Calculated properties

Formula, System, Method, Remark, Result
amorphous In-Ga-Zn-O (In:Ga:Zn = 2:1:3), "O atom (bonded to 2 Ga and 1 Zn; to 1 Ga and 2 Zn without the defect; 2.76 Å from the defect) at interstitial H (charge -1; as H on metal; nearest metals Ga at 1.6 Å, Zn at 1.9 Å, Zn at 3.1 Å, In at 3.2 Å and In at 3.3 Å)", LAK on r2SCAN geometries, such values missed their lab check; a learned potential made the glass; usually not the lowest form at this charge; includes a lasting rearrangement of the glass, C_Q(¹⁷O) 5.13 MHz
amorphous In-Ga-Zn-O (In:Ga:Zn = 1:1:2), "O atom (bonded to 1 Ga and 3 Zn; 3.41 Å from the defect) at interstitial H (charge -1; as a hydroxyl; nearest metals Zn at 2.5 Å, Ga at 2.5 Å, Zn at 2.6 Å, Ga at 2.7 Å and Zn at 2.8 Å)", HSE06 on r2SCAN geometries, "such values missed their lab check; a learned potential made the glass; metals trap two of the electrons, and in HSE06 such forms are almost never as stable as charge +1; includes a lasting rearrangement of the glass", C_Q(¹⁷O) 3.10 MHz
non-crystalline In-Zn oxide of metal composition In:Zn = 2:1, "O atom (bonded to 4 In; 3.41 Å from the defect) at an O vacancy with one H 4.4 Å away (charge -1; as H on metal; the missing O was bonded to 2 In and 2 Zn; the metals nearest to the vacant site are In at 1.8 Å, In at 2.0 Å, Zn at 2.2 Å, Zn at 3.2 Å and In at 3.5 Å)", DFT-r2SCAN, "such values missed their lab check; a learned potential made the glass; the structure isn't a minimum in HSE06; it may ionize in a larger cell; metals trap two of the electrons, and in HSE06 such forms are almost never as stable as charge +1; the sign means little, as η is near 1", C_Q(¹⁷O) 1.68 MHz; ηQ 0.95
non-crystalline In-Zn oxide of metal composition In:Zn = 1:1, "O atom (bonded to 2 In and 2 Zn at 1.93 to 2.20 Å) (the lower in coupling of 2 such), defect-free, melt-quenched sample 7", LAK on r2SCAN geometries, such values missed their lab check; a learned potential made the glass, C_Q(¹⁷O) 0.98 MHz